Simulation summary

compound & space group & system & functional & remark & result \\
\hline
B8 AlP & - & +1% equibiaxial strain in (0001) & PBEsol & doubtful & average DOS within approximately ±0.2 eV of the Fermi level 0.151 states/eV per atom; ΔE vs. the undeformed cell 2.252 meV per atom \\
hcp Ru & #194 & - & PBEsol & - & average DOS within approximately ±0.2 eV of the Fermi level 0.790 states/eV per atom; ⟨v$_F$⟩ 6.608 10⁵ m/s \\
CaSn2ZnSe4 & P4mm & - & LDA & - & average DOS within approximately ±0.2 eV of the Fermi level 0.221 states/eV per atom \\
Ni$_4$Si$_3$Ge & #6 & under biaxial strain of -2.25% in the (010) plane, other dimensions fixed & RPBE & - & average DOS within approximately ±0.2 eV of the Fermi level 0.269 states/eV per atom \\
Cd$_3$Mn$_2$Te$_5$ & #166 & uniaxial strain ε = +0.75% along [11$\bar{2}$0] & PBEsol & not the ground state & average DOS within approximately ±0.2 eV of the Fermi level 0.411 states/eV per atom; spin polarization near the Fermi level 10.29 %; maximum spin magnetic moment on a single atom 4.085 μ_B; ΔE vs. the undeformed cell 0.274 meV per atom; uniaxial tensile stress (negative in compression) 0.486 GPa \\
CaCu5-type LaCu5 & P6/mmm & - & rSCAN & - & average DOS within approximately ±0.2 eV of the Fermi level 0.644 states/eV per atom \\
NbTaSeTe3 & P3m1 & - & LDA & - & average DOS within approximately ±0.2 eV of the Fermi level 1.008 states/eV per atom \\
Mn$_2$SeTe & #123 & - & MS2 & not the ground state & average DOS within approximately ±0.2 eV of the Fermi level 0.297 states/eV per atom; ⟨v$_F$⟩ 5.328 10⁵ m/s; spin polarization near the Fermi level 15.96 %; maximum spin magnetic moment on a single atom 4.327 μ_B \\
NiAl & Amm2 & started as Amm2 & revPBE & - & average DOS within approximately ±0.2 eV of the Fermi level 0.508 states/eV per atom \\
rock salt InSb & #225 & +1% equibiaxial strain in (001) & r2SCAN & - & average DOS within approximately ±0.2 eV of the Fermi level 0.617 states/eV per atom; ⟨v$_F$⟩ 9.707 10⁵ m/s; ΔE vs. the undeformed cell 2.155 meV per atom; mean biaxial stress (tension positive) 1.145 GPa \\
WZrSe$_3$Te & #156 & - & SCAN & - & average DOS within approximately ±0.2 eV of the Fermi level 0.342 states/eV per atom \\
ThCr2Si2-type BaFe$_2$As$_2$ & - & -1.2% equibiaxial strain in (001) & PBEsol & - & average DOS within approximately ±0.2 eV of the Fermi level 0.751 states/eV per atom; ΔE vs. the undeformed cell 2.307 meV per atom; mean biaxial stress (tension positive) -1.441 GPa \\